First-principles data

DFT-LDA gives a (110)-cut slab of PdAu (about 10 Å thick ({100} on the underlying cubic axes), with Cu for the outermost Au) a density of states within about 0.2 eV of the Fermi level of 0.820 states/eV per atom.
GGA-PBEsol gives a (001)-oriented surface of B1 hafnium nitride (9.0 Å film) a density of states within about 0.2 eV of the Fermi level of 0.441 states/eV per atom.
r2SCAN meta-GGA predicts that the (100) surface of Co2C [Pnnm] (4.3 Å film) has a density of states within about 0.2 eV of the Fermi level of 0.435 states/eV per atom, a spin polarisation near the Fermi level of -48.97 % and a largest spin moment on one atom of 1.295 μB.
GGA-PBE predicts that a (111)-oriented surface of NaTl-type LiZn (10.7 Å film) has a density of states within about 0.2 eV of the Fermi level of 0.372 states/eV per atom.
GGA-PBEsol gives a (110)-oriented surface of CsCl-type MnRh (8.5 Å film) a density of states within about 0.2 eV of the Fermi level of 1.050 states/eV per atom, a spin polarisation near the Fermi level of 37.94 % and a largest spin moment on one atom of 3.625 μB.
GGA-PBEsol gives the (11-20) surface of AlB2-type LuB2 [P6/mmm] (11.3 Å film) (remark: doubtful) a density of states within about 0.2 eV of the Fermi level of 0.343 states/eV per atom.
rev-vdW-DF2 predicts that a 2D sheet of TaMoS$_{4}$ [C2/m, no. 12] (1 layer) has a density of states within about 0.2 eV of the Fermi level of 0.456 states/eV per atom.
DFT-LDA predicts that a (11-20)-oriented surface of CSi$_{3}$ [P3m1, no. 156] (10.1 Å film) has a density of states within about 0.2 eV of the Fermi level of 0.138 states/eV per atom.
GGA-PBE predicts that a (10-10)-oriented surface of PtCrSb$_{2}$ [P-3m1, no. 164] (7.1 Å film) has a density of states within about 0.2 eV of the Fermi level of 0.467 states/eV per atom, a spin polarisation near the Fermi level of 26.71 % and a largest spin moment on one atom of 3.708 μB.
r2SCAN+D3(BJ) gives a (111)-cut slab of potassium (about 12 Å thick) (remark: doubtful) a density of states within about 0.2 eV of the Fermi level of 0.831 states/eV per atom.
r2SCAN meta-GGA gives the (100) surface of Cu2TlSe2 [I4/mmm] (7.6 Å film) a density of states within about 0.2 eV of the Fermi level of 0.495 states/eV per atom.
DFT-LDA predicts that VSSe [P6$_{3}$mc, no. 186] has a density of states within about 0.2 eV of the Fermi level of 0.786 states/eV per atom, a spin polarisation near the Fermi level of -16.59 % and a largest spin moment on one atom of 0.506 μB.
WC gives a (001)-oriented surface of MoAlB MAB phase (10.8 Å film) a density of states within about 0.2 eV of the Fermi level of 0.409 states/eV per atom.
DFT-LDA predicts that a (010)-oriented surface of ZrTiSi$_{4}$ [Amm2, no. 38] (3.6 Å film) has a density of states within about 0.2 eV of the Fermi level of 0.958 states/eV per atom.
GGA-PBEsol gives the (111) surface of Ag [Fm-3m] (7.0 Å film) a density of states within about 0.2 eV of the Fermi level of 0.302 states/eV per atom.
GGA-PBE gives a (010)-oriented surface of nickel monosilicide [Pmmn, no. 59] (11.4 Å film) a density of states within about 0.2 eV of the Fermi level of 0.351 states/eV per atom.